Simulation summary

| Compound | Case | Functional | Remark | Net spin on the atom (in its Voronoi cell) [electrons] |
|---|---|---|---|---|
| c-Si | defect pair of substitutional gold and lithium in an interstitial position (Au_Si–Li_i), charge +1, spin 3/2, about C3v symmetry, nucleus: Si with 4 Si at 2.35 to 2.36 Å, 5.86 Å from the atom with the most spin, mean of 3 alike | r2SCAN on HSE06 geometries | the ground state is unsure | 0.038 |